DFT results

Compound, Symmetry, System, Theory, Remark, Result, measured
AlGaAsSb, "R3m, No. 160", "point defect Ge_As, +0.8% biaxial strain in the (0001) plane (indexed on the ordered cell), 1 in 7", DFT (PBEsol), -, theoretical width of the largest electronic gap close to E_F 0.306 eV; theoretical gap between the highest occupied and lowest unoccupied levels 0.000 eV, -
Hg₃Cu₆As₄S₁₂, "R3, No. 146", -, DFT-LDA, -, theoretical width of the largest electronic gap close to E_F 0.345 eV; theoretical gap between the highest occupied and lowest unoccupied levels 0.345 eV, -
Al₂Ga₂InAs₅, "R3m, No. 160", -, HSEsol, -, theoretical width of the largest electronic gap close to E_F 1.139 eV; theoretical gap between the highest occupied and lowest unoccupied levels 1.139 eV, -
Zn2GaAl3O8, R-3m, -, DFT (PBE), -, theoretical width of the largest electronic gap close to E_F 3.642 eV; theoretical gap between the highest occupied and lowest unoccupied levels 3.642 eV, -
ordered Sc₀.₆In₀.₄N, "R3̄m, No. 166", -, HSE06 hybrid DFT, -, theoretical width of the largest electronic gap close to E_F 2.350 eV; theoretical gap between the highest occupied and lowest unoccupied levels 2.350 eV, -
ordered HfS₁.₅Se₀.₅, "P3m1, No. 156", "neutral point defect S_Se, 24-atom supercell", HSE06@PBE, -, theoretical width of the largest electronic gap close to E_F 1.522 eV; theoretical gap between the highest occupied and lowest unoccupied levels 1.522 eV, -
HgCd₂S₃, "P3m1, No. 156", biaxial ε_∥ = -1% in (0001) ∥ {111}_cubic, GLLB-SC, -, theoretical width of the largest electronic gap close to E_F 1.202 eV; theoretical gap between the highest occupied and lowest unoccupied levels 1.202 eV, -
beta-Ge3N4, P63/m, "neutral Cu interstitial, 28-atom cell", DFT (PBE), -, theoretical width of the largest electronic gap close to E_F 1.264 eV; theoretical gap between the highest occupied and lowest unoccupied levels 0.000 eV, -
MgBaF₂Cl₂, "Cm, No. 8", "point defect O_Cl (site 2 of 4), 1 out of 8", DFT (PBE), -, theoretical width of the largest electronic gap close to E_F 3.260 eV; theoretical gap between the highest occupied and lowest unoccupied levels 1.341 eV, -
Ti3SnO8, Immm, "N substituting for O (site 1 of 3), 3.12% N", r2SCAN meta-GGA, -, theoretical width of the largest electronic gap close to E_F 1.564 eV; theoretical gap between the highest occupied and lowest unoccupied levels 1.564 eV, -
ordered ZnS₀.₅Se₀.₅, "R3m, No. 160", "neutral point defect V_S, 28-atom supercell", HSE06@PBE, -, theoretical width of the largest electronic gap close to E_F 2.610 eV; theoretical gap between the highest occupied and lowest unoccupied levels 2.610 eV, -
HfGeO4, I41/a, "Nb substituting for Ge, 1 in 4", r²SCAN+rVV10, -, theoretical width of the largest electronic gap close to E_F 3.277 eV; theoretical gap between the highest occupied and lowest unoccupied levels 0.629 eV, -
Ga₅InN₆, "Cm, No. 8", "neutral point defect In_Ga (site 5 of 5), 36-atom supercell", PBEsol+D3(BJ), -, theoretical width of the largest electronic gap close to E_F 1.244 eV; theoretical gap between the highest occupied and lowest unoccupied levels 1.244 eV, -
MgZnSn4O10, Amm2, "N substituting for O (next to 3 Sn and 1 Zn), 10% N", WC, doubtful, theoretical width of the largest electronic gap close to E_F 0.568 eV, -
Hf₂Li₆O₇, "C2/c, No. 15", "substitutional vanadium impurity at the hafnium site, 1 out of 4", HSE06 hybrid DFT, doubtful, theoretical width of the largest electronic gap close to E_F 3.036 eV, -
WMoSe2Te2, P3m1, "neutral Te-on-Se antisite (next to 3 Mo), 24-atom cell", PBE+D3(BJ), -, theoretical width of the largest electronic gap close to E_F 0.576 eV; theoretical gap between the highest occupied and lowest unoccupied levels 0.576 eV, -
tin carbide (SnC), "P6₃mc, No. 186", "neutral point defect Sn_C (site 1 of 3), 36-atom supercell", HSE06@PBE, doubtful, theoretical width of the largest electronic gap close to E_F 0.923 eV, -
Al2O3, R-3, -, HSE06 hybrid DFT, -, theoretical width of the largest electronic gap close to E_F 7.736 eV; theoretical gap between the highest occupied and lowest unoccupied levels 7.736 eV, Al2O3 (phase not stated): band gap 9.2 eV
SnZrS₃Se, "P3m1, No. 156", "neutral point defect V_S (site 2 of 3), 24-atom supercell", r²SCAN+D3(BJ), -, theoretical width of the largest electronic gap close to E_F 0.700 eV; theoretical gap between the highest occupied and lowest unoccupied levels 0.700 eV, -
ordered CdS₀.₈₇₅Se₀.₁₂₅, "Cmmm, No. 65", "neutral point defect V_S (site 2 of 3), 32-atom supercell", r2SCAN meta-GGA, -, theoretical width of the largest electronic gap close to E_F 0.247 eV; theoretical gap between the highest occupied and lowest unoccupied levels 0.000 eV, -
InScY₂N₄, "R3m, No. 160", "neutral point defect Sc_Y (site 2 of 2), 32-atom supercell", HSE06 hybrid DFT, -, theoretical width of the largest electronic gap close to E_F 1.827 eV; theoretical gap between the highest occupied and lowest unoccupied levels 1.827 eV, -
3C-silicon carbide, -, -, HSE06@PBE, -, theoretical width of the largest electronic gap close to E_F 2.260 eV; theoretical gap between the highest occupied and lowest unoccupied levels 2.260 eV, "band gap 2.3 eV (β, sphalerite, 298 K)"
MoWSeTe₃, "P3m1, No. 156", -, PBE0@PBE, -, theoretical width of the largest electronic gap close to E_F 1.711 eV; theoretical gap between the highest occupied and lowest unoccupied levels 1.711 eV, -
GeSb₂S₄, "R3m, No. 160", "neutral point defect V_Ge, 28-atom supercell", optB88-vdW, -, theoretical width of the largest electronic gap close to E_F 0.296 eV; theoretical gap between the highest occupied and lowest unoccupied levels 0.296 eV, -